DFT results

[an optimally tuned hybrid with spin-orbit coupling] Mg5Te4S (space group I-4m2): computed band gap Eg = 3.71 eV